Calculated properties

We ran revPBE on thallium lead bromide (TlPbBr3) (Pnma) and found that its mean electron effective mass is 0.42 electron masses.